Q: What does HSE06 give for trigonal Cs3Hg2PdF9 in P-3m1, trigonal?
A: The calculated band gap is 2.55 eV.

Task: estimate the r2SCAN result for cubic LaMgAgAu in F-43m, cubic.
Answer: plasma frequency 5.13 eV, rms Fermi velocity 5.08 ×10⁵ m/s and resistivity times mean free path 10.6 ×10⁻¹⁶ Ω m²

Q: What does r2SCAN+U give for monoclinic Co2(PO4)Cl in C2/c, monoclinic?
A: The mean Bader basin volume (Co) is 9.8 Å³, the mean Bader basin volume (P) is 2.8 Å³, the mean Bader basin volume (O) is 14.3 Å³ and the mean Bader basin volume (Cl) is 25.0 Å³.

Task: estimate the r2SCAN+rVV10 result for rhombohedral PaNI in R-3m, rhombohedral.
Answer: net moment 0.00 μB per atom

Q: What does HSE06 give for trigonal BaLa2Se3 in P-3m1, trigonal?
A: The calculated band gap is 0.00 eV.

Q: What does r2SCAN+rVV10 give for orthorhombic Bi2SnS4 in Pnma, orthorhombic?
A: The mean Bader charge (Bi) is 1.35 e, the mean Bader charge (Sn) is 1.11 e and the mean Bader charge (S) is -0.95 e.

Q: What does r2SCAN give for tetragonal La2MgPd in P4/mmm, tetragonal?
A: The interband ε2 (3 eV) is 8.7 and the interband ε2 (5 eV) is 7.1.

Q: What does r2SCAN give for tetragonal Cu2NiSi in P4/mmm, tetragonal?
A: The states at the Fermi level is 0.43 per eV per atom.

Q: What does r2SCAN+U give for Tl2WCl2F4 in C2/m?
A: The mean electron mass is 16.00 electron masses.

Task: estimate the r2SCAN result for hexagonal YPt3Ga2 in P63/mmc, hexagonal.
Answer: states at the Fermi level 0.33 per eV per atom

Q: What does r2SCAN+rVV10 give for orthorhombic TlAgCu2Br4 in I222, orthorhombic?
A: The electrons per atom (filled shells, Tl 6s) is 2.0, the band centre from the valence band top (filled shells, Tl 6s) is -4.59 eV, the electrons per atom (filled shells, Tl 6p) is 0.9, the electrons per atom (filled shells, Ag 4d) is 9.9, the band centre from the valence band top (filled shells, Ag 4d) is -3.09 eV and the electrons per atom (filled shells, Cu 3d) is 9.8.

Task: estimate the r2SCAN result for cubic HfPtCu4 in F-43m, cubic.
Answer: colour CIELAB (L*) 77, colour CIELAB (a*) -11, colour CIELAB (b*) -5 and colour CIELAB (C*) 12

Q: What does r2SCAN give for rhombohedral Th3CmO8 in R-3m, rhombohedral?
A: The spin polarisation of current is 100 %.

Q: What does r2SCAN+U give for triclinic Ba10CuZn4W5O30 in P-1, triclinic?
A: The field gradient Vzz (Cu) is 22.3 ×10²¹ V/m², the field gradient's asymmetry (Cu) is 0.92, the quadrupole coupling size (Cu) is 118 MHz and the highest NQR line (Cu) is 67.1 MHz.

Task: estimate the r2SCAN result for rhombohedral Mg4Pd3 in R-3, rhombohedral.
Answer: bulk modulus 90 GPa

Task: estimate the r2SCAN+U result for monoclinic LaV(PO4)2 in C2, monoclinic.
Answer: net moment 0.00 μB per atom

Q: What does r2SCAN give for monoclinic ZnTi5N6 in C2/m, monoclinic?
A: The absorption of a small sphere in water (400 to 700 nm) is 27 μm²/μm³ and the absorption of a small sphere in water (700 to 1350 nm) is 7.3 μm²/μm³.

Task: estimate the r2SCAN result for apatite-type Eu5(PO4)3Cl.
Answer: gap slope with pressure 19.2 meV/GPa, calculated gap slope with log volume -1.48 eV, calculated least direct gap slope with log volume -1.48 eV, log moment slope with log volume 0.01 and hydrostatic bulk modulus 76.7 GPa

Q: What does r2SCAN give for rhombohedral Sc4S in R-3m, rhombohedral?
A: The mean Bader basin volume (Sc) is 22.7 Å³ and the mean Bader basin volume (S) is 23.3 Å³.

Task: estimate the r2SCAN+U result for tetragonal MgFeTiO4 in P41, tetragonal.
Answer: field gradient Vzz (Ti) 1.31 ×10²¹ V/m², field gradient's asymmetry (Ti) 0.60, quadrupole coupling size (Ti) 7.80 MHz and highest NQR line (Ti) 1.61 MHz

Q: What does r2SCAN give for hexagonal Pd3Pt3In in P63/m, hexagonal?
A: The resistivity times mean free path along worst axis is 13.8 ×10⁻¹⁶ Ω m² and the spin polarisation of current is 31 %.

Task: estimate the HSE06 result for tetragonal SrInAlTe4 in P4/nbm, tetragonal.
Answer: calculated least direct gap 1.74 eV, calculated band gap with spin-orbit coupling 1.27 eV and calculated least direct gap with spin-orbit coupling 1.47 eV

Task: estimate the HSE06 result for orthorhombic Cr2TiO5 in Cmcm, orthorhombic.
Answer: calculated band gap 3.00 eV

Q: What does r2SCAN give for Rb5KF7 in Cmcm?
A: The magnetisation is 0.041 T.

Q: What does r2SCAN+rVV10 give for monoclinic C18H16FNO in P21, monoclinic?
A: The electrons per atom (filled shells, N 2p) is 3.2, the band centre from the valence band top (filled shells, N 2p) is -4.29 eV, the electrons per atom (filled shells, F 2p) is 5.2 and the band centre from the valence band top (filled shells, F 2p) is -5.96 eV.

Task: estimate the r2SCAN result for tetragonal Ca2Ni3RhSi4 in P-4m2, tetragonal.
Answer: mean Bader basin volume (Ca) 12.2 Å³, mean Bader basin volume (Ni) 15.3 Å³, mean Bader basin volume (Rh) 20.2 Å³ and mean Bader basin volume (Si) 15.4 Å³

Q: What does r2SCAN give for Ni2Zn in C2/m?
A: The nearest neighbours (Ni–Ni) is 2.44 Å and the nearest neighbours (Ni–Zn) is 2.48 Å.

Q: What does r2SCAN+rVV10 give for orthorhombic TaNi2TeSe in Pnma, orthorhombic?
A: The field gradient Vzz (Se) is 13.2 ×10²¹ V/m² and the field gradient's asymmetry (Se) is 0.09.

Q: What does r2SCAN give for cubic NiAsSe in P213, cubic?
A: The states at the Fermi level per eV per atom of its element (Ni 3d) is 0.78, the states at the Fermi level per eV per atom of its element (As 4s) is 0.084, the states at the Fermi level per eV per atom of its element (As 4p) is 0.25 and the states at the Fermi level per eV per atom of its element (Se 4p) is 0.39.

Task: estimate the r2SCAN+U result for triclinic SrCaMn(PO4)2 in P-1, triclinic.
Answer: mean Bader charge (Sr) 1.71 e, mean Bader charge (Ca) 1.63 e, mean Bader charge (Mn) 1.58 e, mean Bader charge (P) 3.86 e and mean Bader charge (O) -1.58 e

Task: estimate the r2SCAN result for Li3Ca2RuO6 in C2/m.
Answer: electron mass (along b) 12 m_e, electron mass (at 13° from the normal to the bc plane) 17 m_e and electron mass (at 13° from c) 42 m_e

Task: estimate the r2SCAN result for tetragonal barium indium oxide in P4/mmm, tetragonal.
Answer: elastic constant (C11) 169 GPa, elastic constant (C12) 148 GPa, elastic constant (C13) 59.3 GPa, elastic constant (C33) 140 GPa, elastic constant (C44) 41.7 GPa and elastic constant (C66) 80.1 GPa